Computed values

With PBEsol on HSE06 geometries, we obtain for a Nb dopant on a Hf site next to a vacant O site in monoclinic HfO₂ (charge -1, spin 1, on the O site with 4 Hf at a mean 2.20 Å, about C1 symmetry, nucleus: Hf with 7 O at 2.04 to 2.26 Å, 3.41 Å from the atom with the most spin) (remark: hardly checked against measurements for such a metal; the isotropic part lacks core polarization) a Hf-177 isotropic HFCC of 10.6 MHz and a ¹⁷⁷Hf anisotropic hyperfine parameter b (A∥ = a + 2b) of -0.20 MHz.